Calculated properties

- MgIr4Zn2Ga (P4/mmm), neutral Zn vacancy (site 2 of 2), 32-atom cell: r2SCAN average DOS within approximately ±0.4 eV of the Fermi level 0.673 states/eV per atom
- tetragonal WMoRhAl5 (P4/mmm), Cd incorporated on the Al sublattice (next to 6 Al, 2 Mo, 2 Rh and 2 W), 1 in 20: r2SCAN average DOS within approximately ±0.4 eV of the Fermi level 0.616 states/eV per atom
- cubic Ti3AlC (Pm-3m), Ge incorporated on the C sublattice, 1 in 8: PBEsol average DOS within approximately ±0.4 eV of the Fermi level 0.733 states/eV per atom
- Fe3Se4 (R-3), Cu substituting for Fe, 1 in 12: BEEF-vdW average DOS within approximately ±0.4 eV of the Fermi level 0.680 states/eV per atom, spin polarization around the Fermi energy -13.85 %, total spin moment per cell 17.93 μB, largest local magnetic moment (spin contribution) 1.883 μB
- Y3NiGa3Si2 (P31m): HSE06 average DOS within approximately ±0.4 eV of the Fermi level 0.366 states/eV per atom
- tetragonal La2Zn4Al3Si (P-4m2), neutral Si-on-Zn antisite (site 2 of 3), 40-atom cell: r²SCAN+D3(BJ) average DOS within approximately ±0.4 eV of the Fermi level 0.253 states/eV per atom
- Sc3IrGa3 (C2/m), Sn substituting for Ga (next to 1 Ga and 3 Ir), 1 in 18: r2SCAN average DOS within approximately ±0.4 eV of the Fermi level 0.599 states/eV per atom
- tetragonal Sr2AgCu3P4 (P-4m2), neutral Ag-on-P antisite (site 1 of 3), 30-atom cell: LDA average DOS within approximately ±0.4 eV of the Fermi level 0.307 states/eV per atom